Simulation summary

[PBEsol+U] β-TcCl₃: static permittivity = 5
[r2SCAN and r2SCAN+rVV10] Sr₂ScAlSe₅ [Cmc2₁, #36]: static permittivity = 14
[r2SCAN+U and HSE06] Fe2C2N3H3F5 [C2/c]: static permittivity = 6
[DFT (r2SCAN)] Nd(ClO₄)₃ [P6₃/m, #176]: static permittivity = 6
[r2SCAN and HSE06] EuB₂O₄ [Pbcn, #60]: static permittivity = 7
[DFT (r2SCAN)] Ba₂Cu₂HfS₅ [C2/m, #12]: static permittivity = 26
[DFT (r2SCAN)] BiCuO₂ [Immm, #71]: static permittivity = 24
[r2SCAN and r2SCAN+rVV10] wurtz-stannite AgCd₂GaSe₄: static permittivity = 10
[DFT (r2SCAN)] Nb₂Rh₂InSb [I4̄2d, #122]: static permittivity = 33
[r2SCAN+U and HSE06] CaNiF₅ [C2/c, #15]: static permittivity = 5
[r2SCAN and r2SCAN+rVV10] TiGeTe4 [Cmc21]: static permittivity = 21
[DFT (r2SCAN)] Cu₂ZnSiSe₂S₂ [Fmm2, #42]: static permittivity = 10
[DFT (r2SCAN)] CsIn3 [I-4m2]: static permittivity = 41
[DFT (r2SCAN)] Ba3LaInO6 [R-3c]: static permittivity = 20
[DFT (r2SCAN)] InGa₃N₄ [P4̄3m, #215]: static permittivity = 11
[DFT (r2SCAN)] Sc3AlO6 [Cmc21]: static permittivity = 16
[r2SCAN+U and HSE06] inverse spinel CuFe₂O₄ [Imma, #74]: static permittivity = 15; vs lab value: CuFe2O4 (phase not stated): static permittivity = 9.24 (polycrystal, real part at 4.55 GHz)
[r2SCAN and r2SCAN+rVV10] AlOCl [Pmmn, #59]: static permittivity = 6
[DFT (r2SCAN)] Cs3Ga2F9 [P63/mmc]: static permittivity = 6
[DFT (r2SCAN)] MgRh₂Se₄ [Fd3̄m, #227]: static permittivity = 13
[DFT (r2SCAN)] Li₄Ga₃Si₃O₁₂Br [P4̄3n, #218]: static permittivity = 5
[r2SCAN and r2SCAN+rVV10] NaSbF₄ [P2₁/c, #14]: static permittivity = 7
[r2SCAN+U and HSE06] La₂MgFeO₆ [C2/m, #12]: static permittivity = 27
[r2SCAN and r2SCAN+rVV10] Sn₂TeSe₆ [C2/m, #12]: static permittivity = 36